Simulation summary

HSEsol gives Pt substituting for Mo (10-fold site) in MoAl4 [Cm] (1 in 6) a density of states N(E) averaged over approximately E_F ± 0.4 eV of 0.216 states/eV per atom. OFR2 gives the (1 0 0) surface of Cs2Tl3Cl5 (cesium thallium chloride) [C2/m] (20.0-Å-thick slab) a conduction band minimum below the vacuum level of 2.15 eV. LDA gives Si substituting for Ga (site 4 of 5) in Ga5Al3N5P3 [P3m1] (1 in 15) a density of states N(E) averaged over approximately E_F ± 0.4 eV of 0.110 states/eV per atom. HSE predicts that Mn5ZnGa2 [I4/mmm] has a calculated band gap of 0.00 eV. GGA-PBEsol gives Sr2IrO3 (strontium iridium oxide) [Immm] (remark: without LO-TO splitting) a highest optical phonon frequency at Γ of 812 cm^-1. MS2 gives Al4Te3S [Pm-3m] a density of states N(E) averaged over approximately E_F ± 0.4 eV of 0.348 states/eV per atom. PET-OMAD-S (machine-learned potential) gives In6NP4As [R3] a single-crystal elastic constant C44 of 25.13 GPa, a Hill-averaged Poisson ratio of 0.306, a hardness (Vickers, empirical estimate) of 4.561 GPa, a polycrystalline P-wave velocity of 4.540 km/s, a polycrystalline shear wave velocity of 2.401 km/s and a θ_D^el of 277.7 K. BEEF-vdW gives a neutral vacant germanium site (site 3 of 3) in FeGe3 (iron germanide) [P-1] (32-atom host supercell, Fe-rich regime) (remark: doubtful: it includes the strain energy of another functional's geometry) a formation energy E_f of 1.25 eV. GGA-PBEsol predicts that Sc3GeTe2 [Fddd] has a θ_D^el of 328.2 K. optB88-vdW predicts that a sheet of ScHf3Te8 [C2/m] (1 layer) (remark: doubtful: it includes the strain energy of another functional's geometry) has a heat of formation of -0.81 eV/atom. When CuGaS2 (I-42d) is measured, the band gap is 2.4 eV (chalcopyrite, 300 K). TPSSh gives chalcopyrite CuGaS2 a calculated maximum bandgap in the neighbourhood of the Fermi energy of 1.735 eV and a calculated HOMO-LUMO energy gap ΔE_HL of 1.735 eV. GAM predicts that ZrPdPtSi2 (zirconium palladium platinum silicide) [I-4m2] has a calculated band gap of 0.00 eV. MACE-MPA-0 (machine-learned potential) gives the Ru-Cu-Ni compound RuCu3Ni5 [Imm2] a heat of formation of 0.11 eV/atom. r2SCAN+D3(BJ)-ATM predicts that the (11-20) surface of BaZn2Sb2 (barium zinc antimonide) [P-3m1] (4.5-Å-thick slab) has a conduction band minimum below the vacuum level of 2.62 eV. PBEsol+U predicts that TbTlSe2 (terbium thallium selenide) [R-3m] has a calculated band gap of 0.00 eV. r²SCAN gives magnesium at the calcium position in BaSrCaFeO6 [F-43m] (site fraction 1/4) a density of states N(E) averaged over approximately E_F ± 0.4 eV of 0.347 states/eV per atom, a spin polarization near the Fermi level of -85.75 %, a net μ_spin per cell of 16 μ_B and a maximum site-projected spin moment of 2.388 μ_B.